Computed values

According to r²SCAN+rVV10, tricarbonyl(trimethylenemethane)ruthenium adsorbed on a full inhibitor layer of methanethiol (bound by MeSH → CH3S* + ½ H2; 6.1 per nm²), less one molecule per cell, on bare copper(111) (supercell area of 1.48 nm²) has a shortest hydrogen–carbon distance, from the molecule to an inhibitor of 2.67 Å, a Δz of the precursor's Ru from the undisturbed layer's top heavy atom, positive above it of 2.4 Å and a net Bader charge on the adsorbed molecule of -0.03 e.